First-principles data

Task: estimate the HSE06 on r2SCAN+rVV10 geometries result for Sc-doped zinc-blende AlN (25% of cations replaced) (stress-free, one quasi-random Al36Sc12N48 cell) (remark: not checked against measurements).
Answer: energy relative to the wurtzite phase 35.5 meV per formula unit

Q: What does HSE06 on r2SCAN+rVV10 geometries give for NaCl-type Ga0.75Sc0.25N with La substituting 8.33% of the cations (stress-free, one quasi-random Ga32Sc12La4N48 cell) (remark: the same calculation in r2SCAN+rVV10 missed its lab check)?
A: The energy relative to the wurtzite phase is 477.3 meV per formula unit.

Task: estimate the DFT-PBEsol result for layered hexagonal Al0.67Sc0.33N doped with 4.17 cat% In, held flat (stress-free, one quasi-random Al30Sc16In2N48 cell) (remark: not checked against measurements).
Answer: energy relative to the wurtzite phase 56.4 meV per formula unit

Q: What does DFT-r2SCAN give for Mg-V co-doped h-BN-like AlN (4.17% Mg, 2.08% V of cation sites), constrained to be planar (stress-free, one quasi-random Al45Mg2VN48 cell) (remark: not checked against measurements)?
A: The energy relative to the wurtzite phase is 195.3 meV per formula unit.

Task: estimate the r2SCAN+rVV10 result for Mg+Ti co-substituted rocksalt AlN (cation-site fractions: 12.5% Mg, 12.5% Ti) (stress-free, one quasi-random Al36Mg6Ti6N48 cell) (remark: this method missed its lab check).
Answer: energy relative to the wurtzite phase 132.6 meV per formula unit

Task: estimate the HSE06 on r2SCAN+rVV10 geometries result for NaCl-type GaN with Gd substituting 4.17% of the cations (stress-free, one quasi-random Ga46Gd2N48 cell) (remark: the same calculation in r2SCAN+rVV10 missed its lab check).
Answer: energy relative to the wurtzite phase 896.8 meV per formula unit

Task: estimate the DFT-r2SCAN result for layered h-AlN (constrained flat) with 12.5 cat.% Zn and charge-compensating nitrogen vacancies (4.17% of N sites) (stress-free, one quasi-random Al42Zn6N46 cell) (remark: not checked against measurements).
Answer: energy relative to the wurtzite phase 207.7 meV per formula unit

Task: estimate the HSE06 on r2SCAN+rVV10 geometries result for layered hexagonal (held flat) ZnO with uncompensated vacancies on 4.17% of the O sites (stress-free, Zn48O46 cell) (remark: not checked against measurements).
Answer: energy relative to the wurtzite phase 138.0 meV per formula unit

Task: estimate the r2SCAN+rVV10 result for vacancy-compensated Be-doped zinc-blende Al0.75Sc0.25N (12.5% of cation sites substituted, 4.17% of N sites vacant) (stress-free, one quasi-random Al30Sc12Be6N46 cell) (remark: not checked against measurements).
Answer: energy relative to the wurtzite phase 80.6 meV per formula unit

Q: What does r2SCAN+rVV10 give for Gd-doped zinc-blende Al0.83Sc0.17N (2.08% of cations replaced) (stress-free, one quasi-random Al39Sc8GdN48 cell) (remark: not checked against measurements)?
A: The energy relative to the wurtzite phase is 75.6 meV per formula unit.

Task: estimate the DFT-PBEsol result for layered hexagonal (held flat) GaN with Ca on 16.7% of the cation sites and Ge on 16.7% of the cation sites (stress-free, one quasi-random Ga32Ca8Ge8N48 cell) (remark: not checked against measurements).
Answer: energy relative to the wurtzite phase 359.4 meV per formula unit

Q: What does DFT-PBEsol give for zinc blende GaN co-doped with 8.33% Zn and 8.33% Si on the cation sites (stress-free, one quasi-random Ga40Zn4Si4N48 cell) (remark: not checked against measurements)?
A: The energy relative to the wurtzite phase is -15.0 meV per formula unit.